When the gas-phase reaction ZrCp(NMe2)3 → ZrCpH(NMe2)2 + MeN=CH2 is calculated with transition-state theory on ωB97M(2)//PBE0-D3(BJ) (remark: not checked against measurements), the log10 of the high-pressure rate constant in s⁻¹ (200 °C) is -8.1, the log10 of the high-pressure rate constant in s⁻¹ (300 °C) is -4.5 and the log10 of the high-pressure rate constant in s⁻¹ (400 °C) is -1.9.